With LAK on r2SCAN geometries, we obtain for a Zn atom (neighbours O at 1.88, 1.96 and 2.02 Å; H at 1.66 Å; nearest metal Zn at 2.84 Å; 1.66 Å from the defect) at an O vacancy holding one H (charge -1; as H on metal; the missing O was bonded to 1 Ga and 3 Zn; nearest metals Zn at 1.4 Å, Zn at 1.9 Å, Zn at 2.0 Å, Ga at 2.3 Å and Zn at 3.3 Å) in amorphous Ga-Zn oxide (Ga:Zn = 1:5) (remark: such values missed their lab check; a learned potential made the glass; it may ionize in a larger cell; metals trap two of the electrons, and in HSE06 such forms are almost never as stable as charge +1) a C_Q(⁶⁷Zn) of 14.8 MHz and a quadrupolar asymmetry parameter η_Q of 0.63.